DFT results

At the optB86b-vdW level, a parallel bilayer of Bi2Te3 in AbCaB AbCaB stacking (sites lettered from the bottom, anions in capitals) (remark: not checked against measurements) shows an in-plane rigid-layer mode frequency of 8.7 cm-1 and a wavenumber of the rigid-layer breathing mode of 18.2 cm-1.

At the optB86b-vdW level, a bilayer of BiTeCl (Cl-Bi-Te from the bottom) on BiTeCl (Te-Bi-Cl from the bottom) in AbC AbC stacking (sites lettered from the bottom, anions in capitals) (remark: not checked against measurements) shows an in-plane rigid-layer mode frequency of 14.5 cm-1 and a wavenumber of the rigid-layer breathing mode of 22.7 cm-1.

At the r2SCAN+rVV10 level, ZnBr2 (CdI2 type) on HfSe2 as a parallel bilayer in the laterally shifted AbC BcA stacking (sites lettered from the bottom, anions in capitals, strained to a common lattice) (remark: not checked against measurements; rough, as the fitted sliding curve is poor) shows an in-plane rigid-layer mode frequency of 11.5 cm-1.

At the rev-vdW-DF2 level, a bilayer of α-In2Se3-type Ga2Te3 (fourfold side up) on α-In2Se3-type Ga2Te3 (fourfold side down) in AbBcA CaBbC stacking (sites lettered from the bottom, anions in capitals) (remark: not checked against measurements; rough, as the gap is nearly or fully closed; a layer's own planes slip at some shifts, so it may keep its form only by symmetry) shows an in-plane rigid-layer mode frequency of 12.1 cm-1 and a wavenumber of the rigid-layer breathing mode of 21.5 cm-1.

At the rev-vdW-DF2 level, a bilayer of H-WSTe (Te-W-S from the bottom) on H-WSTe (S-W-Te from the bottom) in AbA BaB stacking (sites lettered from the bottom, anions in capitals) (remark: not checked against measurements) shows an in-plane rigid-layer mode frequency of 18.7 cm-1 and a wavenumber of the rigid-layer breathing mode of 26.2 cm-1.